{"formula": "CsCl-type RuAl", "case": "point defect Be_Al, 12.5% Be substitution", "xc": "HSE06", "remark": "doubtful", "density of states within about 0.4 eV of the Fermi energy [states/eV per atom]": 0.661}
{"formula": "Ni3InBi", "sg": "P-6m2", "xc": "PET-OMat-S (machine-learned potential)", "lowest zone-centre optic mode frequency (negative when imaginary) [1/cm]": 67.28}
{"formula": "β-MoGe₂", "case": "point defect Cd_Ge, 25% Cd substitution", "xc": "r2SCAN", "cell length a [Å]": 3.322, "c [Å]": 8.816, "average bond length at the dopant site (10 nearest neighbors) [Å]": 2.833, "relative change in volume per atom [%]": 7.788}
{"formula": "Br6 Rb2 W1", "sg": "Fm-3m", "xc": "r2SCAN", "density of states within about 0.2 eV of the Fermi energy [states/eV per atom]": 1.227}
{"formula": "Al1 In3 N4", "sg": "Amm2", "case": "point defect Vac_In⁰ (site 2 of 2), cell size N_atoms = 32", "xc": "AM05", "total spin moment ms of the cell [Bohr magnetons]": 2.999, "maximum local spin moment [Bohr magnetons]": 0.630}
{"formula": "CoSi4", "sg": "I4/mmm", "case": "Ni substituting for Co, 1 in 5", "xc": "r2SCAN+rVV10", "density of states within about 0.4 eV of the Fermi energy [states/eV per atom]": 0.272}
{"formula": "O4 Si1 Zn2", "sg": "I-42d", "case": "point defect In_Zn, 1 of 12 replaced", "xc": "r2SCAN", "cell length a [Å]": 7.084, "c [Å]": 6.464, "average bond length at the dopant site (4 nearest neighbors) [Å]": 2.131, "relative change in volume per atom [%]": 2.389}
{"formula": "Br2 Cl4 Cs2 Hf1", "sg": "C2/m", "xc": "PBEsol", "isotropic shear modulus μ (Hill approximation) [GPa]": 5.15, "Young's modulus (Voigt–Reuss–Hill average) [GPa]": 13.45, "VRH Poisson's ratio": 0.306, "longitudinal sound velocity vl (polycrystalline) [km/s]": 2.061, "isotropic aggregate VS [km/s]": 1.090}